[r²SCAN] amorphous InGaZnO4 of low density (5.53 g/cm³), Ga atom (bonded to 4 O; 3.88 Å from the defect) at an O vacancy holding two H (charge 0; as two H on metals; the missing O was bonded to 3 In and 1 Ga; nearest metals Ga at 1.9 Å, In at 2.3 Å, In at 2.4 Å, In at 2.8 Å and In at 3.6 Å) (remark: such values missed their lab check; a learned potential made the glass; includes a lasting rearrangement of the glass): C_Q(⁷¹Ga) = 21.0 MHz, quadrupolar asymmetry parameter ηQ = 0.75